Computed values

amorphous InZnO_x (In/Zn = 5/1), In atom (bonded to 6 O; 3.46 Å from the defect) at an O vacancy holding one H (charge +1; as H on metal; the missing O was bonded to 4 In; nearest metals In at 2.0 Å, In at 2.3 Å, In at 2.5 Å, In at 2.9 Å and Zn at 3.4 Å)
functional: LAK on r2SCAN geometries
remark: such values missed their lab check, which had only other elements; a learned potential made the glass
quadrupole coupling constant C_Q of ¹¹⁵In: -132 MHz

amorphous InGaO_x (In/Ga = 3/1), In atom (bonded to 5 O; 2.57 Å from the defect) at an O vacancy (charge +2; the missing O was bonded to 3 In; nearest metals In at 2.5 Å, In at 2.6 Å, In at 2.9 Å, Ga at 3.1 Å and In at 3.2 Å)
functional: r²SCAN
remark: such values missed their lab check, which had only other elements; a learned potential made the glass; includes a lasting rearrangement of the glass
quadrupole coupling constant C_Q of ¹¹⁵In: 117 MHz
electric field gradient asymmetry parameter: 0.64